Computed values

* OH-terminated amorphous SiO₂ (4.1 OH nm⁻²), band of the antisymmetric deformation of CH3 bonded to N (4 modes per cell) at the reacting site after the step O-H* + SiMe3(NMe2) → O-SiMe2(NMe2)* + CH4, 1.5 nm² cell: GGA-PBEsol (remark: such values missed their lab check in r2SCAN+rVV10; one small patch, and a learned potential made the glass; the product may have lower forms) harmonic wavenumber (intensity-weighted mean) 1424 cm-1